An O atom (bonded to 3 In; to 3 In and 1 Ga without the defect; 2.92 Å from the defect) at interstitial H (charge -1; as a hydroxyl; nearest metals Ga at 2.5 Å, In at 2.7 Å, In at 2.8 Å, In at 3.0 Å and In at 3.1 Å) in In-Ga-O in the amorphous phase (In:Ga at. ratio 2:1) was studied in HSE06 on r2SCAN geometries (remark: such values missed their lab check; a learned potential made the glass; it may ionize in a larger cell; metals trap two of the electrons, and in HSE06 such forms are almost never as stable as charge +1; includes a lasting rearrangement of the glass), where its ¹⁷O QCC (C_Q) equals 4.21 MHz.

Within DFT (r2SCAN), Ag-for-Al substitution at the Σ5 (310)[001] STGB of θ-CuAl2 (Al substitutional site, 2.3 Å off the boundary plane, 1 solute/0.91 nm²) (remark: not checked against measurements) is found to have a solute segregation energy, referenced to a substitutional site in bulk CuAl2 (negative values favour segregation) of -0.08 eV.